Calculated properties

monoclinic ZrO2, Cl_O defect, oxygen site having 3 zirconium neighbours, mean distance 2.09 Å, excess of spin-up over spin-down worth 1 μB at charge +2 and 0 μB at charge +1 by HISS (remark: one charge is never the lowest (negative U); from an extrapolated curve; such values missed their lab check) => relaxation energy (charge +2, from the geometry of charge +1) 1.39 eV, Huang Rhys factor (charge +2, from the geometry of charge +1) 41
Co diffusion along the Σ5 (310)[001] symmetric tilt grain boundary in fcc Cu by DFT (PBEsol) (remark: the same calculation in r2SCAN missed its lab check) => migration barrier of the pair of substitutional Co and a vacancy on Cu sites (along [001]) 0.67 eV, migration barrier of the pair of substitutional Co and a vacancy on Cu sites (along [1-30]) 0.83 eV, migration barrier of the Co interstitial or interstitialcy (along [001]) 0.52 eV, migration barrier of the Co interstitial or interstitialcy (along [1-30]) 1.00 eV
interstitial C at the coincidence interface of Al3Sc(111) with N-terminated wurtzite AlN(000-1), one solute atom per 1.16 nm², matched at 4:13 surface cells, rotated by 13.9°, AlN strained by 3.2% and 3.2% by r2SCAN meta-GGA (remark: this method missed its lab check; an idealized interface, with no sites tried inside the AlN; the conductor would break within itself first; the fracture surfaces are metastable; includes a transfer of charge that parted faces wouldn't have) => Rice-Wang change in the work of separation per solute atom (negative if embrittling) (solute on the AlN fracture surface) -0.71 eV, change in the work of separation per area (solute on the AlN fracture surface) -0.10 J/m²
α-Al2O3 [R-3c], Zr on Al's site next to interstitial H, charge -1, spin 1/2, about C1 symmetry, nucleus: O with 4 Al at 1.85 to 1.99 Å, 3.21 Å from the atom with the most spin by r2SCAN on HSE06 geometries => quadrupole coupling eQVzz/h of ¹⁷O 2.24 MHz, net spin on the atom (in its Voronoi cell) 0.013 electrons